First-principles data

We ran r²SCAN + SOC on K4HgBi2 (R-3m) and found that its electronic band gap at the r2SCAN+SOC level is 0.40 eV.